| Formula | Symmetry | System | Functional | Remark | Result |
|---|---|---|---|---|---|
| C2H6 adsorbate on Cu(111) | - | - | rev-vdW-DF2 | this method missed its lab check | E_ad (negative = bound) -0.20 eV; ΔE_form (ref. CH4(g) and H2(g)) 0.51 eV |
| splitting of Ir(CH3)F5* into IrF5* + CH3* on the mixed aluminum/iridium-terminated IrAl(110) surface | - | - | harmonic transition-state theory on RPBE//rev-vdW-DF2 | only an estimate, as no saddle converged | lg(k_fwd/s⁻¹) at 200 °C -4.6; lg(k_fwd/s⁻¹) at 300 °C -1.6; lg(k_fwd/s⁻¹) at 400 °C 0.6; log10 of the reverse rate constant in s⁻¹ at 300 °C, per site at unit coverages -8.6 |
| unimolecular decomposition ZrCl3(NH2)⁻ → Cl⁻ + ZrCl2(NH2) in vacuum | - | - | ωB97M-V//ωB97X-D3(BJ) | not checked against measurements | fragmentation energy at 0 K 2.46 eV |
| H3PO4-promoted aqueous-phase hydrolysis of the Si-O linkage in the Si(OH)2F-OSi(OH)3 cluster representing SiO2 | - | associative attack at 1 molar etchant, with 3 more water molecules included explicitly | PBE0-D3(BJ)/SMD//B3LYP-D4 | this method missed its lab check; the change with temperature is unreliable | log10 of the reaction rate per bond in 1/s from the Eyring equation at 80 °C with 1 M etchant 4.0; log10 of the reaction rate per bond in 1/s from the Eyring equation at 160 °C with 1 M etchant 3.4 |
| CN-covered Si-terminated tetragonal WSi2(112) | - | slab area 1.24 × 10⁻¹⁴ cm² per cell | optB88-vdW//rev-vdW-DF2 | not checked against measurements | average formation energy per adsorbate at a coverage of 0.8 nm⁻², relative to gas-phase CH4, NH3 and H2 2.11 eV; average formation energy per adsorbate at a coverage of 3.2 nm⁻², relative to gas-phase CH4, NH3 and H2 2.28 eV |
| rutile SnO2 | P42/mnm | C on O's site | DD-RSH-CAM | the host's gap may be too wide | (3+/4+) defect level above the top of the valence band 3.00 eV; (3+/4+) defect level below the bottom of the conduction band 1.14 eV |
| P42/nmc tetragonal Hf0.5Zr0.5O2, Ca on 3.12% of cation sites, compensating O vacancies on 1.56% of O sites | - | film constrained in plane to the (111) net of the polar phase, biaxially strained by +2%, own lowest-energy orientation, alloy modeled by one Zr16Hf15CaO63 SQS | r2SCAN+rVV10 | this method missed its lab check; the tetragonal cell is distorted, and is tetragonal only on average | energy relative to the polar orthorhombic Pca2_1 film 15.5 meV per formula unit |
| (101) surface of α-cristobalite SiO2 bearing 2.4 trimethylsiloxy and 2.4 OH groups per square nanometer | - | Ta atom (bonded to 5 Cl, and to O of the surface) of intact adsorbed TaCl5, adsorbate coverage of 0.61 per nm² | r2SCAN ΔSCF on r2SCAN+rVV10 geometries | not checked against measurements; one of several forms of this termination; less sure for a transition metal in a compound | Ta 4f7/2 BE shift, initial-state part (reference: Ta bonded to 5 Cl in gas-phase TaCl5) -0.68 eV |
| bare Ru(0001) | - | C atom (in CO; bonded to O, and to Ru of the surface) of reacted COS (split into CO (on Ru) and S (on Ru)), coverage 0.99 per nm² | r2SCAN+rVV10 | other products may be lower | bond length d(C-O) 1.15 Å; C–Ru(surf) bond length 1.88 Å; height h above the top non-H atom of the adsorbate-free slab 2.0 Å |
| an isolated pair of neutral Sr and Rh atoms | - | lowest electronic state found, head-on collision, by centre-of-mass energy | scalar-relativistic r2SCAN | not checked against measurements | internuclear separation at closest approach for E = 1000 eV 0.665 Å; internuclear separation at closest approach for E = 3000 eV 0.4721 Å |
| acetic acid adsorbed on bare CoSi2(111), ending in a Si-Co-Si trilayer | - | coverage 0.91 per nm², intact | r2SCAN+rVV10 | at best metastable, as a reacted form is lower in r2SCAN+rVV10 | E_def,surf 0.06 eV; adsorbate distortion energy 0.34 eV; adsorbate-surface interaction energy E_int at the adsorbed geometry -1.44 eV; nonlocal dispersion contribution to the adsorption energy -0.26 eV |
| N substituting for O at the 180° domain wall on (010) in ferroelectric orthorhombic (Pca2_1) Hf0.5Zr0.5O2 | - | with the tetragonal pattern reversed and the polar layers in register, which is locally Pbca, cations ordered in planes that alternate along c, charge -1, defect at (0.25, 0.25, 0.25) of the non-polar parent's cell, 4-fold O site, one defect per 53 Å² of wall | LDA on r2SCAN+rVV10 geometries | not checked against measurements; uncorrected for its images' field, which can attract the wall | defect–domain-wall binding energy (positive = attractive) 0.009 eV; absolute domain-to-domain energy difference of the defect 0.006 eV |
| bare Pt(111) | - | inhibitor layer of pyridine (bound by pyridine → C5H4N* + ½ H2), 1.67 nm² cell | rev-vdW-DF2//r2SCAN+rVV10 | r2SCAN+rVV10 missed its lab check on layers' densities and losses | mean reaction energy of the molecules added between 3.6 and 4.2 per nm² -0.74 eV; mean reaction energy of the molecules added between 4.2 and 4.8 per nm² -0.05 eV |
| vacancy on an O site in a stack of m-ZrO2(010) with TiN(001) electrodes on both sides | - | 3-fold Zr-coordinated site in m-ZrO2, 7.2 Å from the electrode's outermost plane at interface 1, 9.2×10¹³ cm⁻² | DFT (r2SCAN) | one site in one model | charge state at the electrode Fermi level 0.00 e; number of electrons donated to the metal gate by the defect, Bader partitioning 0.07; shortest Zr···Zr distance across the vacancy site 3.27 Å |
| α-PbO2-type TiO2 supercell of 8 formula units with 1 Ti replaced by Ga and another 1 by V | - | lowest in energy of the arrangements tried, cell shape and volume relaxed | HSE06 on r2SCAN+rVV10 geometries | the same calculation in r2SCAN+rVV10 missed its lab check; these methods wrongly put other TiO2 phases below rutile; the α-PbO2-type cell's phonons weren't tested | total energy referenced to the rutile polymorph -9.5 meV per formula unit |
| P42/nmc tetragonal Hf0.5Zr0.5O2, Co on 3.12% of cation sites, compensating O vacancies on 1.56% of O sites | - | no applied stress, one SQS realization with cell contents Zr16Hf15CoO63 | hybrid DFT (HSE06) | not checked against measurements | pseudocubic lattice parameter, shortest axis 5.070 Å; intermediate-length cell edge in the pseudocubic setting 5.071 Å; longest cell edge in the pseudocubic setting 5.185 Å |